At the TASK level, interstitial H near the interface of HfO<sub>2</sub>/SiO<sub>2</sub> on Si(110) (0.1 Å into the Si from interface 1, the upper (110) face of Si against SiO2, bonded to 1 O at charge +1, bonded to 1 Si at charge -1) (remark: one site in one model; its depth differs with its charge; the same calculation in HSE06 missed its lab check) shows an E<sub>t</sub> − E<sub>v</sub> (+1/-1), Si of 0.72 eV.
At the PBE0-D3(BJ)//ωB97X-D3(BJ) level, the product complex of the gas-phase ligand exchange Co(tmeda)Cl2 + AlI3 → Co(tmeda)ClI + AlClI2 (quartet; tmeda: tetramethylethylenediamine) (remark: not checked against measurements) shows an enthalpy relative to the separated reactants at 298 K of -155.2 kJ mol⁻¹.